Simulation summary

Fr$_{3}$As (0001) (P6$_{3}$/mmc) (17.0 Å thick film) was studied in DFT-PBEsol, where its mean density of states in a window of roughly ±0.2 eV centred on E$_{F}$ equals 0.661 states/eV per atom.
Within DFT-PBEsol, PdEuKO$_{3}$ (100) (C2/m) (6.3 Å thick film) is found to have a net magnetic moment μ of 1.00 Bohr magnetons per atom.
Neutral interstitial hydrogen in ordered PtSSe$_{0.75}$Te$_{0.25}$ (P3m1) (36 atoms/cell) was studied in HSEsol, where its mean density of states in a window of roughly ±0.4 eV centred on E$_{F}$ equals 0.181 states/eV per atom.
AgYS$_{2}$ (P3m1) was studied in DFT-PBEsol, where its Θ$_{D}$ (elastic) equals 237.7 K.
Substitutional molybdenum on the titanium site in orthorhombic perovskite barium titanate (1/8 substitution) was studied in Hartree-Fock, where its total magnetization of the cell equals 2 μB and its maximum local spin moment equals 1.383 μB.
Within DFT-HSE06, AlAg$_{2}$ (001) (C2/c) (11.5 Å thick film) (remark: doubtful: it includes the strain energy of another functional's geometry) is found to have a γ$_{surf}$ of 0.81 J/m².
IrCs$_{2}$Cl$_{4}$Br$_{2}$ (I4/mmm) was studied in MACE-MPA-0 (machine-learned potential), where its lowest zone-centre optic mode frequency (negative when imaginary) equals 30.89 cm^-1.
Ag$_{6}$Cu$_{2}$Pd (Immm) was studied in EAM (force field), where its V/N equals 15.8 A^3/atom.
A neutral Al vacancy (site 1 of 2) in MnFeRh4Al2 (P4/mmm) (32-atom cell) was studied in DFT-r2SCAN, where its mean density of states in a window of roughly ±0.4 eV centred on E$_{F}$ equals 0.478 states/eV per atom, its electron spin polarization in an energy window around E$_{F}$ equals 45.34 %, its total magnetization of the cell equals 34.6 μB and its maximum local spin moment equals 3.746 μB.
A neutral sulfur-on-arsenic antisite defect in KAsS$_{3}$ (P2$_{1}$) (30 atoms/cell) was studied in DFT-r2SCAN, where its average outward displacement of the defect's nearest neighbors equals 0.072 angstrom and its maximum displacement of a host atom from its unrelaxed position equals 0.415 angstrom.
Si$_{2}$GeN$_{4}$ (010) (P2$_{1}$/m) (7.4 Å thick film) was studied in DFT-PBEsol, where its ionization potential (IP) equals 5.87 eV.
Within DFT-HSE06, ZnPtSr (Pnma) is found to have a theoretical energy band gap of 0.00 eV.
Within DFT-PBEsol, Ba2GaTe4 (P21/m) (remark: doubtful: the k-mesh, or the interpolation on it, may be too coarse) is found to have a mean density of states in a window of roughly ±0.4 eV centred on E$_{F}$ of 0.030 states/eV per atom.
Within r2SCAN+rVV10, Ni$_{3}$Mn (0001) (P6$_{3}$/mmc) (8.1 Å thick film) is found to have a γ$_{surf}$ of 2.42 J/m².
InMgSrBa (F$\bar{4}$3m) was studied in DFT-r2SCAN, where its E$_{f}$ equals -0.31 eV per atom.
SnCuAsS$_{4}$ (Imma) was studied in DFT-r2SCAN, where its lattice parameter a equals 7.319 angstrom, its b-axis lattice constant equals 7.502 angstrom and its c equals 10.31 angstrom.